DFT results

monoclinic HfO2(-111), initially bare, with O replaced by 2 F at 5.3 per nm², recoil ejection of HfF4 from the surface, Hf at z_top − 1.86 Å (z_top = highest atom), HfF4 kicked as one unit along the outward normal with its shared ligands, bonded to the surface via 3 Hf-O, 1 Hf-F and 4 F-Hf, A = 1.31 nm², T = 0 K / RPBE on r2SCAN geometries (remark: not checked against measurements) / E_removal (neutral HfF4 to infinite separation, unrelaxed): 12.44 eV
initially bare Al(110), then modified (added Br: 1.1 per nm²), recoil ejection of Br from the surface, kick along the outward normal to the Br atom, which has 1 Br-Al bond to the surface and is outermost, 0.90 nm² cell at 0 K / RPBE on r2SCAN geometries (remark: the same calculation in r2SCAN missed its lab check on differences between elements' cohesive energies) / unrelaxed removal energy of neutral Br (all atoms fixed): 3.00 eV
(110)-oriented Si slab with one Si-H bond per top atom, to which 1.6 HCl per nm² is then added, recoil ejection of H from the surface, primary knock-on atom H, 1.12 Å deeper than the outermost atom, 1 H–Si bond to the slab, directed along the normal toward vacuum, 1.25 nm² cell, 0 K / PBEsol on r2SCAN geometries (remark: the same calculation in r2SCAN missed its lab check on differences between elements' cohesive energies) / unrelaxed removal energy of neutral H (all atoms fixed): 3.67 eV
F-for-OH exchanged (3.4 nm⁻²) reconstructed amorphous InGaZnO4 with OH, recoil ejection of InF from the surface, outward-normal kick to the whole InF group, 4 In-O and 1 In-F bonds to the surface, In 1.99 Å below the highest atom, 1.16 nm² cell, 0 K / HSE06 on r2SCAN geometries (remark: not checked against measurements; a learned potential made the glass) / E_removal (neutral InF to infinite separation, unrelaxed): 8.35 eV
F-modified α-Al2O3(0001) (O → 2 F, 5.1 nm⁻², from the bare surface), recoil ejection of AlF from the surface, Al at z_top − 1.70 Å (z_top = highest atom), AlF kicked as one unit along the outward normal with its shared ligands, bonded to the surface via 2 Al-O, 2 Al-F and 1 F-Al, A = 1.37 nm², T = 0 K / HSE06 on r2SCAN geometries (remark: not checked against measurements) / E_removal (neutral AlF to infinite separation, unrelaxed): 12.48 eV
initially bare TiN(100), with N replaced by 2 O at 11.2 per nm², recoil ejection of O from the surface, O knocked outward at 0° to the surface normal, starting 0.08 Å below the highest atom, 2 O-Ti bonds to the substrate, 0.71 nm² supercell at 0 K / RPBE on r2SCAN geometries (remark: not checked against measurements) / unrelaxed removal energy of neutral O (all atoms fixed): 8.69 eV
(100) germanium substrate, originally bare with buckled dimers in a p(2×2) pattern, that has taken up 0.8 × 10¹⁴ O atoms cm⁻², recoil ejection of O from the surface, momentum imparted along the outward normal to the topmost atom, O, held to the surface by 2 O-Ge bonds, 1.28 nm² surface cell at 0 K / RPBE on r2SCAN geometries (remark: the same calculation in r2SCAN missed its lab check on differences between elements' cohesive energies) / unrelaxed removal energy of neutral O (all atoms fixed): 5.65 eV